First-principles data

We ran PBEsol on Ag4Al in R-3m (on the lattice of Ag4Sn) and found that its density of states within about 0.2 eV of the Fermi level is 0.299 states/eV per atom.

We ran PBEsol on orthorhombic Ni8TiV in Pmmm and found that its density of states within about 0.2 eV of the Fermi level is 1.384 states/eV per atom.

We ran r²SCAN on trigonal Co2PdPtSn2 in P3m1 (cell parameters taken from PdCo2PtGe2) and found that its density of states within about 0.2 eV of the Fermi level is 0.622 states/eV per atom, its elastic constant C11 is 457.9 GPa, its elastic constant C12 is 294.1 GPa, its elastic constant C13 is 230.4 GPa, its elastic constant C33 is 219.1 GPa and its elastic constant C44 is 68.82 GPa.

We ran PBEsol on tetragonal Al5AsN2P2 in I-4m2 (cell parameters taken from Al5N2P2Sb) and found that its density of states within about 0.2 eV of the Fermi level is 0.114 states/eV per atom.

When tetragonal SbO2 (antimony tetroxide) in I4_1/amd (cell parameters taken from BiO2) is calculated with PBEsol, the density of states within about 0.2 eV of the Fermi level is 0.208 states/eV per atom.

When tetragonal GePt3 in I4/mcm (under an applied pressure of 6 GPa) is calculated with revTPSS (remark: doubtful: the average over energy may be far from the value at the Fermi level itself, and can even change the other way), the density of states within about 0.2 eV of the Fermi level is 0.249 states/eV per atom.

We ran SG4 on AuAl8 in I4/mmm and found that its density of states within about 0.2 eV of the Fermi level is 0.333 states/eV per atom.

When rhombohedral AuCu2GaSc4 in R-3m is calculated with SOGGA, the density of states within about 0.2 eV of the Fermi level is 0.762 states/eV per atom.

We ran PBEsol+SOC on cubic YSe (yttrium monoselenide) in Pm-3m and found that its density of states within about 0.2 eV of the Fermi level is 0.922 states/eV per atom.

We ran revTPSS on monoclinic Hf2Si4TiZr in Pm and found that its density of states within about 0.2 eV of the Fermi level is 0.264 states/eV per atom.

When CoRh in P4/nmm is calculated with PBEsol+SOC (remark: doubtful), the density of states within about 0.2 eV of the Fermi level is 1.330 states/eV per atom.

We ran SCAN+rVV10 on monoclinic Hf2NiSbTi4 in Pm (+1.6% biaxial strain parallel to (100)) and found that its density of states within about 0.2 eV of the Fermi level is 0.974 states/eV per atom.

We ran r²SCAN on tetragonal NPtSSc in P4/mmm and found that its density of states within about 0.2 eV of the Fermi level is 0.221 states/eV per atom and its mean Fermi velocity is 10.54 10⁵ m/s.

We ran PBEsol on rhombohedral HfN2NbZr in R3m and found that its density of states within about 0.2 eV of the Fermi level is 0.358 states/eV per atom.

We ran PBEsol on orthorhombic Ag2Se3 in Immm (cell parameters taken from Ag2Te3) and found that its density of states within about 0.2 eV of the Fermi level is 0.669 states/eV per atom.

We ran r²SCAN on tetragonal BaCuFeLuO5 in P4mm ([110] axis strained uniaxially by +1.5%) (remark: not the ground state) and found that its density of states within about 0.2 eV of the Fermi level is 0.113 states/eV per atom, its spin polarisation near the Fermi level is 32.13 %, its largest spin moment on one atom is 3.985 μB, its energy relative to the unstrained cell is 2.363 meV/atom and its uniaxial stress, positive in tension is 4.266 GPa.

When tetragonal CaNiSn in P4/nmm ([001] axis strained uniaxially by +1%) is calculated with PBEsol, the density of states within about 0.2 eV of the Fermi level is 0.726 states/eV per atom, the energy relative to the unstrained cell is 0.473 meV/atom and the uniaxial stress, positive in tension is 0.759 GPa.

We ran HSE06 on Ti3RuZn2 in P4/mmm (+3% uniaxial strain along [001]) and found that its density of states within about 0.2 eV of the Fermi level is 0.239 states/eV per atom.

When cubic Co4FeMn3 in Im-3m is calculated with r2SCAN-L, the density of states within about 0.2 eV of the Fermi level is 0.631 states/eV per atom, the spin polarisation near the Fermi level is 83.80 % and the largest spin moment on one atom is 2.961 μB.

When TlPtBiO6 in P312 is calculated with PBEsol, the density of states within about 0.2 eV of the Fermi level is 0.189 states/eV per atom.

When tetragonal S2W3 in I4/mmm (cell parameters taken from Nb3S2) is calculated with LDA, the density of states within about 0.2 eV of the Fermi level is 0.886 states/eV per atom.

When rhombohedral CdCuLaPd in R3m is calculated with PBEsol, the density of states within about 0.2 eV of the Fermi level is 0.549 states/eV per atom and the mean Fermi velocity is 5.068 10⁵ m/s.

We ran AM05 on monoclinic BiCdPb3 in P2_1/m and found that its density of states within about 0.2 eV of the Fermi level is 0.467 states/eV per atom.

When hexagonal In3Rh2Y3Zn in P-62m is calculated with r2SCAN-L, the density of states within about 0.2 eV of the Fermi level is 0.618 states/eV per atom.

We ran r²SCAN on tetragonal GeNi2V in I4/mmm and found that its density of states within about 0.2 eV of the Fermi level is 1.065 states/eV per atom, its mean Fermi velocity is 1.837 10⁵ m/s, its spin polarisation near the Fermi level is 19.37 % and its largest spin moment on one atom is 1.031 μB.

When VSnSe3Te in Cm is calculated with rev-vdW-DF2 (remark: doubtful), the density of states within about 0.2 eV of the Fermi level is 0.612 states/eV per atom.

We ran r²SCAN on hexagonal Cu6PbPt in P-6m2 (remark: doubtful: the k-mesh, or the interpolation on it, may be too coarse) and found that its density of states within about 0.2 eV of the Fermi level is 0.239 states/eV per atom.

When cubic Ni4RuTa in F-43m is calculated with LAK, the density of states within about 0.2 eV of the Fermi level is 0.972 states/eV per atom, the spin polarisation near the Fermi level is -42.21 % and the largest spin moment on one atom is 0.953 μB.

We ran HSE06 on tetragonal AlInVZr in P4mm and found that its density of states within about 0.2 eV of the Fermi level is 0.434 states/eV per atom.

When Co2Ni2AgAl5 in P2/m is calculated with LDA, the density of states within about 0.2 eV of the Fermi level is 0.516 states/eV per atom.

When orthorhombic BaPdSb2 in Cmcm is calculated with HSE06 (remark: doubtful), the density of states within about 0.2 eV of the Fermi level is 0.285 states/eV per atom.

When Au4Cu3In in I4/mmm is calculated with HSE06, the density of states within about 0.2 eV of the Fermi level is 0.240 states/eV per atom.